* Ni3Si (trinickel silicide) (space group P63/mmc): r2SCAN formation energy -0.41 eV per atom [observed: Ni3Si (Pm-3m): formation enthalpy -149 kJ/mol (298 K)]
* Na2MoO3 (space group P-1): r2SCAN+U magnetization M 0.00 μB per atom
* Cs12Ag5BiCuTa5Te20Se4 (space group F222), (001) face: r2SCAN+rVV10 surface energy per unit area 0.17 J/m2
* Hf6In3C4 (space group P-6m2): r2SCAN shear modulus 91 GPa, Young's modulus 226 GPa